Computed values

When TaWGe (P-62m) is calculated with r2SCAN, the average atomic basin volume of tantalum from Bader analysis is 14.4 Å^3, the average atomic basin volume of tungsten from Bader analysis is 17.3 Å^3 and the average atomic basin volume of germanium from Bader analysis is 16.0 Å^3.
When Hf2FeAu (P4/mmm) is calculated with r2SCAN, the average atomic basin volume of hafnium from Bader analysis is 14.6 Å^3, the average atomic basin volume of iron from Bader analysis is 17.6 Å^3 and the average atomic basin volume of gold from Bader analysis is 24.1 Å^3.